Calculated properties

Ta₂W₃N₅ (No. 8) by MACE-MPA-0 (machine-learned potential) => bulk elastic modulus 381 GPa
ordered Sb₂S₁.₅Se₁.₅ (No. 10) by PET-OMAD-S+D3(BJ) (machine-learned potential) => bulk elastic modulus 45 GPa
Ni₂InSb (No. 31) by PET-OMat-S (machine-learned potential) => bulk elastic modulus 89 GPa
LaFe₃Sn₂ (No. 191) by PET-OMat-S (machine-learned potential) => bulk elastic modulus 76 GPa
nickel selenide (No. 225), at p = 3 GPa by DFT-PBE => bulk elastic modulus 128 GPa
SnGe₂S₃ (No. 164) by PET-MAD-S 1.6 (machine-learned potential) => bulk elastic modulus 57 GPa
1T-SnSSe by PBE+D3(BJ) => bulk elastic modulus 36 GPa
ordered YSc₂.₅Al₀.₅N₄ (No. 123) by DFT-PBEsol => bulk elastic modulus 199 GPa